[DFT (PBEsol)] LuAuAl in P31m, zinc replacing aluminum (ZnAl), 1/9 substitution: ΔE_sub = 0.4 eV
[MACE-MPA-0 (machine-learned potential)] La₂YNi₂B₂N₃ in I4/mmm: polycrystalline shear modulus in the Voigt-Reuss-Hill approximation = 64.96 GPa, isotropic Young's modulus in the Voigt–Reuss–Hill (VRH) scheme = 166.1 GPa, second-order elastic constant C11 = 189.3 GPa, second-order elastic constant C12 = 94.67 GPa, second-order elastic constant C13 = 90.70 GPa, second-order elastic constant C33 = 195.6 GPa
[vdW-DF-C09] LaIrSbO in P4/nmm, (100) surface, 8.4 Å film (remark: doubtful: it includes the strain energy of another functional's geometry): γ_surf = 1.4 J m-2
[hybrid DFT (HSE06)] Lu2O3 in R-3c, (0001) surface, 7.4 Å film: calculated band gap = 3.6 eV; vs measured: bulk Lu2O3 (Ia-3): band gap 5.5 eV
[PET-OMAD-S (machine-learned potential)] BaCa₂Mg₂Sn₂ in R3̄m, lead replacing magnesium (PbMg), 1/8 substitution: ΔE_sub = 0.0 eV
[HISS] TiVO₄ (100) surface in I4₁md, 9.7 Å thick film: maximum local spin moment = 1.584 μB
[DFT (PBEsol)] Zr₃Pd₄Ge₂Si₂ in C2/m, antimony replacing silicon (SbSi), 1/6 substitution: ΔE_sub = 1.3 eV
[hybrid DFT (HSE06)] Li₂RuSnO₆ (100) surface in Pnn2, 9.8 Å thick film (remark: doubtful: it includes the strain energy of another functional's geometry): γ_surf = 0.4 J m-2
[PET-OMat-S (machine-learned potential)] HfNi₆Ge₆ in P6/mmm: formation energy per atom = -0.3 eV per atom
[WC] Co₃Ag (112̄0) surface in P6̄m2, 7.7 Å thick film: net magnetization = 1.2 Bohr magnetons per atom
[SevenNet-0+D3(BJ) (machine-learned potential)] BaSbSe₂F in P2₁/c: formation energy per atom = -1.8 eV per atom
[r2SCAN+SOC] La₂Zn₂In₃ in P2₁/m: average DOS within approximately ±0.4 eV of the Fermi level = 0.410 states/eV per atom